First-principles data

Formula & System & Functional & net restoring force F acting on the recoiling H3O at 50.57 fs [eV/Å] & net restoring force F acting on the recoiling H3O at 58.52 fs [eV/Å] & net restoring force F acting on the recoiling H3O at 68.17 fs [eV/Å] & net restoring force F acting on the recoiling H3O at 76.78 fs [eV/Å] \\
\hline
originally bare monoclinic HfO2(-111) to which HBr has been added at 10.7 per nm² & recoil ejection of H3O from the surface, kick along the outward normal to the group H3O as a whole, which has no covalent bonds to the surface and whose O lies 1.57 Å below the highest atom, 1.31 nm² cell at 0 K, one trajectory after a recoil of 6.125 eV & r2SCAN molecular dynamics & 0.73 & 0.63 & 0.60 & 0.54 \\